Simulation summary

Crystal & Space group & Theory & Result \\
\hline
RaCdF$_{4}$ & Cmc2$_{1}$, orthorhombic & r2SCAN & avg. Bader charge (Ra) 1.78 e; avg. Bader charge (Cd) 1.48 e; avg. Bader charge (F) -0.82 e \\
RbZn$_{2}$MnCl$_{8}$ & P-1, triclinic & r2SCAN+U+rVV10 & avg. Bader charge (Rb) 0.89 e; avg. Bader charge (Zn) 1.17 e; avg. Bader charge (Mn) 1.61 e; avg. Bader charge (Cl) -0.61 e \\
Pd$_{7}$PtAu$_{4}$ & P-1, triclinic & r2SCAN & avg. Bader charge (Pd) 0.07 e; avg. Bader charge (Pt) -0.18 e; avg. Bader charge (Au) -0.08 e \\
Ba$_{2}$Al & I4/mmm, tetragonal & r2SCAN+rVV10 & avg. Bader charge (Ba) 0.82 e; avg. Bader charge (Al) -1.65 e \\
Y2Pd2Pt4P & I4/mmm & r2SCAN & avg. Bader charge (Y) 1.88 e; avg. Bader charge (Pd) -0.39 e; avg. Bader charge (Pt) -0.81 e; avg. Bader charge (P) 0.28 e \\
MgPd$_{7}$Si$_{2}$ & I4/mmm, tetragonal & r2SCAN & avg. Bader charge (Mg) 1.61 e; avg. Bader charge (Pd) -0.51 e; avg. Bader charge (Si) 0.99 e \\
Ni$_{2}$Rh$_{3}$Ir & P4/mmm, tetragonal & r2SCAN & avg. Bader charge (Ni) 0.19 e; avg. Bader charge (Rh) -0.10 e; avg. Bader charge (Ir) -0.06 e \\
MgHf$_{2}$Co$_{2}$Ir$_{2}$Al & P-4m2, tetragonal & r2SCAN & avg. Bader charge (Mg) 1.60 e; avg. Bader charge (Hf) 1.64 e; avg. Bader charge (Co) -0.69 e; avg. Bader charge (Ir) -2.65 e; avg. Bader charge (Al) 1.81 e \\
LiPbYCl$_{6}$ & P-31c, trigonal & r2SCAN+rVV10 & avg. Bader charge (Li) 0.91 e; avg. Bader charge (Pb) 1.39 e; avg. Bader charge (Y) 2.19 e; avg. Bader charge (Cl) -0.75 e \\
SrCaNi & P2$_{1}$/m, monoclinic & r2SCAN+rVV10 & avg. Bader charge (Sr) 0.88 e; avg. Bader charge (Ca) 0.78 e; avg. Bader charge (Ni) -1.66 e \\
CrPd$_{2}$Pt$_{9}$ & P4/mmm, tetragonal & r2SCAN & avg. Bader charge (Cr) 1.22 e; avg. Bader charge (Pd) 0.17 e; avg. Bader charge (Pt) -0.17 e \\
Sc$_{3}$TiCo$_{8}$ & R3m, rhombohedral & r2SCAN & avg. Bader charge (Sc) 1.47 e; avg. Bader charge (Ti) 1.28 e; avg. Bader charge (Co) -0.71 e \\